DFT results

With PBEsol on r2SCAN+rVV10 geometries, we obtain for an unsupported (112) nanosheet comprising 8 cationic layers of t-ZrO2 (P42/nmc) (planes indexed in a 3.6 Å × 3.6 Å × 5.2 Å cell, peroxide-type O adatom coverage of 1 per 37 Å² cell on each face) (remark: not checked against measurements) a surface energy (mean of both faces, relative to the crystal and free O2 at 0 K) of 1.34 J/m², an energy measured from the monoclinic (P21/c) bulk and a reservoir of free O2 at 0 K of 466.5 meV per cation, an energy of the parent bulk crystal relative to the bulk monoclinic (P21/c) phase of 78.7 meV per cation, a surface peroxide formation energy E_f per extra O atom (bare slab reference, O2 reservoir, negative if favorable) of -0.568 eV and a size of the vacuum-level shift from one face to the other of 0.00 eV.

With one-shot HSE06 on r2SCAN+rVV10 orbitals and geometries, we obtain for a substrate-free Hf0.5Zr0.5O2 film with a thickness of 6 cation layers, cut parallel to the (001) plane of the polar Pca21 crystal (polar axis along c, alternating Hf and Zr planes, 2 H2O adsorbed on each surface and 1 H⁺ transferred from the positive to the negative surface per 26 Å² cell) (remark: not checked against measurements) a surface energy (mean of both faces, relative to the crystal and free H2O at 0 K) of -0.10 J/m², an energy measured from the monoclinic (P21/c) bulk and a reservoir of free H2O at 0 K of 38.7 meV per cation and an energy of the parent bulk crystal relative to the bulk monoclinic (P21/c) phase of 66.7 meV per cation.